Simulation summary

r²SCAN + SOC gives MgGaF5 [C222_1] a r2SCAN gap with the coupling of 6.81 eV.

r2SCAN meta-GGA predicts that K2TlBiF6 [R3] has an electron mass (in the ab plane) of 0.88 m_e and an electron mass (along c) of 0.84 m_e.

r²SCAN+U gives K2VF5·H2O [C2/c] a Curie temperature of 0.24 K, a mean field temperature of 0.78 K, a Curie Weiss temperature of 0.78 K, a magnon bandwidth of 0.41 meV, a spin wave stiffness of 0.26 meV Å² and an exchange stiffness of 0.00 pJ/m.

r2SCAN meta-GGA gives Ca4RhAg [P4/mmm] a reflectance (450 nm) of 57 %, a reflectance (550 nm) of 60 %, a reflectance (633 nm) of 68 % and a reflectance (650 nm) of 68 %.

r2SCAN meta-GGA predicts that Zn(H2PO2)2·H2O [P2_1/c] has an electrons per atom (filled shells, Zn 3d) of 10, a band centre from the valence band top (filled shells, Zn 3d) of -3.50 eV, an electrons per atom (filled shells, H 1s) of 0.8, a band centre from the valence band top (filled shells, H 1s) of -4.52 eV, an electrons per atom (filled shells, P 3p) of 1.9 and a band centre from the valence band top (filled shells, P 3p) of -5.07 eV.

r²SCAN+rVV10 gives C12H7BrN2O2S [P-1] a mean Bader basin volume (C) of 9.3 Å³, a mean Bader basin volume (H) of 6.3 Å³, a mean Bader basin volume (O) of 18.6 Å³, a mean Bader basin volume (N) of 14.1 Å³, a mean Bader basin volume (S) of 23.5 Å³ and a mean Bader basin volume (Br) of 34.2 Å³.

r2SCAN meta-GGA gives HfWAl6 [P4/mmm] a permittivity at 633 nm (ε1) of 12 and a permittivity at 633 nm (ε2) of 25.

r2SCAN meta-GGA gives NaPbRhF6 [P4_2nm] a nearest neighbours (Rh–F) of 1.99 Å, a nearest neighbours (Na–F) of 2.31 Å and a nearest neighbours (Pb–F) of 2.39 Å.